Simulation summary

Zn6Al10B [#164] | DFT (r2SCAN) | theoretical band-gap energy: 0.0 eV
BaZnH4 [#62] | G0W0 with spin-orbit coupling | theoretical band-gap energy: 4.9 eV